When tetragonal Cr$_5$Ga$_3$ (space group I4/mcm) is calculated with DFT-PBEsol, the net magnetization is 0.00 Bohr magnetons per atom.
We ran DFT (r2SCAN) on tetragonal Lu$_2$AsS (space group I4$_1$/amd) and found that its calculated density is 8.98 g cm⁻³, its cohesive energy E$_c$ is 5.54 eV/atom and its DOS(E$_F$) is 0.28 per eV per atom.
We ran r²SCAN+U on monoclinic NaV$_4$O$_{10}$ (space group P2$_1$/m) and found that its calculated density is 3.35 g cm⁻³ and its formation energy ΔE$_{cp}$ relative to the most competing phases is 9 meV atom⁻¹.
When Sr3PuN4 (space group Fmm2, orthorhombic) is calculated with DFT (r2SCAN), the average volume per atom is 17.5 Å^3/atom.